## MgS2(110) slab [Pa-3], 8.6 Å film
PBEsol+D3 results
ionization potential: 5.2 eV

## Ca4IrO6 [R-3c], substitutional sulfur on the oxygen site, 1 in 24
r2SCAN results
lattice constant a: 9.443 Å
lattice constant c: 11.26 Å
mean distance from the doped site to its nearest neighbour: 2.313 Å
change in volume per atom: 3.124 %